Calculated properties

Formula; Case; Theory; Remark; Result
La,Ge-codoped polar orthorhombic (Pca2_1) ZrO2 with La on 12.5% and Ge on 6.25% of the cation sites and compensating vacancies on 3.12% of the O sites; zero stress, single Zr26La4Ge2O62 SQS, homogeneous polarization switching via Pbcm, O ions crossing the cation planes; DFT (r2SCAN); "the same calculation in r2SCAN+rVV10 missed its lab check; the polar phase is strongly distorted; a more distorted form of the stress-free polar phase is lower; includes an atom's hop to another site; real films switch at far lower fields"; "intrinsic Ec from the steepest slope of the path (forward) 19.9 MV/cm; Ec,int from the path's maximum slope, backward direction 29.0 MV/cm"
amorphous In-Ga-Zn oxide (In:Ga:Zn = 2:1:2); "Ga atom (neighbours O at 1.83, 1.87, 1.90 and 2.07 Å; nearest metal Zn at 2.88 Å; 1.73 Å from the defect) at an O vacancy (charge +1; the missing O was bonded to 1 In, 1 Ga and 1 Zn; nearest metals Ga at 1.7 Å, Zn at 1.9 Å, In at 2.1 Å, Zn at 3.3 Å and In at 3.4 Å)"; LAK on r²SCAN geometries; "not checked against measurements; a learned potential made the glass; the isotropic part lacks core polarization; this form is never the stable one in HSE06"; "⁶⁹Ga Fermi-contact hyperfine constant 611 MHz; smallest-magnitude principal component of the ⁶⁹Ga HFC tensor 578 MHz; intermediate-magnitude principal component of the gallium-69 hyperfine interaction 579 MHz; ⁶⁹Ga HFC tensor principal value of greatest magnitude 675 MHz"
w-Al0.75Sc0.25N:(Be,O) with Be substituting 8.33% of cations and O substituting 8.33% of anions; zero stress, one Al32Sc12Be4N44O4 special quasirandom structure (SQS); hybrid DFT (HSE06); the same calculation in r2SCAN+rVV10 missed its lab check; "ε∞,⊥ 4.45; high-frequency relative permittivity ε∞ along c 4.67"
aqueous conversion of [NiCl3(H2O)3] (octahedral, doublet) to [NiCl3(H2O)2] (square pyramidal, quartet); water gained or lost referenced to the liquid; ωB97M-V/SMD//B3LYP-D4 with no outer waters; "not checked against measurements; spin-contaminated"; change in standard Gibbs free energy at 25 °C 10.8 kJ mol⁻¹